Calculated properties

With r2SCAN+rVV10//rev-vdW-DF2, we obtain for the reaction Mo(PhEt)* + O* → Mo* + cyclo[C(CH2CH3)CHCH(O)CHCHCH]* on Mo(111) (PhEt: ethylbenzene) (remark: the same calculation in rev-vdW-DF2 missed its lab check; the saddle is only one stage's, and another may be higher; DFT didn't follow the whole path; an earlier saddle may be higher) a reaction barrier referenced to the separately adsorbed reactants of 2.58 eV.
With optB88-vdW//rev-vdW-DF2, we obtain for the surface reaction Al(CH3)2Cl(ads) + TaBr5(ads) → Al(CH3)2BrCl(ads) + TaBr4(ads) on Al-terminated Al3Ta(110) (remark: the same calculation in rev-vdW-DF2 missed its lab check; further bonds break past the saddle) a reaction barrier referenced to the separately adsorbed reactants of 0.79 eV.
Calculations on c-[C(CC)CHCHC(CH)CHCH]* + O* → c-[C(C)CHCHC(CC)CHCH]* + OH* on Ru(0001) with rev-vdW-DF2 (remark: this method missed its lab check) yield a reaction barrier referenced to the separately adsorbed reactants of 1.51 eV.
With r2SCAN+rVV10//rev-vdW-DF2, we obtain for the surface reaction AlH(CH3)2F* + IrF5* ⟶ Ir(CH3)F5* + AlH(CH3)F* on the Al/Ir-terminated IrAl(110) slab (remark: the same calculation in rev-vdW-DF2 missed its lab check; a bond is so stretched that an adsorbate may be little more than its pieces; the barrier may be far too high, as the path may not begin at the reactant's lowest pose; only an estimate, as no saddle converged) a reaction barrier referenced to the separately adsorbed reactants of 1.92 eV.
With RPBE//rev-vdW-DF2, we obtain for the reaction Co(acac)* + O* → Co(CH3C(O)CHC(CH2)O)* + OH* on Co(0001) (acac: acetylacetonate) (remark: the barrier may be too low, as DFT didn't follow the whole path) a reaction barrier referenced to the separately adsorbed reactants of 0.95 eV.
Calculations on the reaction Ir(C2H4)2(Cp)* + O* → Ir(C2H4)2* + cyclo[CH(O)CHCHCHCH]* on Ir(111) with rev-vdW-DF2 (remark: this method missed its lab check; only an estimate, as no saddle converged) yield a reaction barrier referenced to the separately adsorbed reactants of 0.28 eV.
Calculations on the surface reaction RhCl(PF3)2(ads) + Zn(ads) → Rh(PF3)2(ads) + ZnCl(ads) on Rh(111) with rev-vdW-DF2 (remark: this method missed its lab check; the saddle is only one stage's, and another may be higher; DFT didn't follow the whole path; the top lies below the separated reactants or products) yield a reaction barrier referenced to the separately adsorbed reactants of 0.07 eV.
With rev-vdW-DF2, we obtain for the reaction MoH2Cp2* + H* → MoHCp2* + H2* on Si-terminated tetragonal MoSi2(112) (remark: this method missed its lab check) a reaction barrier referenced to the separately adsorbed reactants of 0.94 eV.
Calculations on the reaction TiCl2* + H* → TiCl* + HCl* on Si/Ti-terminated C54-TiSi2(131) (axes a < b < c) with RPBE//rev-vdW-DF2 (remark: freeing the products takes more than this barrier; the saddle is mainly another motion than the bond's breaking; a reactant or product has no intact minimum) yield a reaction barrier referenced to the separately adsorbed reactants of 2.84 eV.
Calculations on AlH(CH3)2* + TiBr4* -> AlH(CH3)2Br* + TiBr3* on γ-TiAl(110) with Al termination with rev-vdW-DF2 (remark: this method missed its lab check; the barrier may be too low, as DFT didn't follow the whole path) yield a reaction barrier referenced to the separately adsorbed reactants of 1.38 eV.
Calculations on the formation of HN(CH3)2* and Si* from SiN(CH3)2* and H* on the Si-terminated PtSi (011) facet (axis convention b < a < c) with RPBE//rev-vdW-DF2 (remark: the saddle is only one stage's, and another may be higher; DFT didn't follow the whole path) yield a reaction barrier referenced to the separately adsorbed reactants of 1.27 eV.
Calculations on the surface reaction CH3NC(CH3)NCHO(ads) + O(ads) → CH3NC(CH3)NCO(ads) + OH(ads) on Cu(111) with optB88-vdW//rev-vdW-DF2 (remark: the same calculation in rev-vdW-DF2 missed its lab check) yield a reaction barrier referenced to the separately adsorbed reactants of 1.39 eV.
With optB88-vdW//rev-vdW-DF2, we obtain for Al(CH3)2ClI(a) + Cu(a) → Al(CH3)ClI(a) + Cu(CH3)(a) on θ-CuAl2(001) (Al-terminated) (remark: the same calculation in rev-vdW-DF2 missed its lab check; the surface itself rearranges; the path may rise further; only an estimate, as no saddle converged) a reaction barrier referenced to the separately adsorbed reactants of 0.51 eV.